Simulation summary

PBEsol predicts that Al5Ni (C2/m, no. 12) has a ΔH_f of -0.15 eV per atom.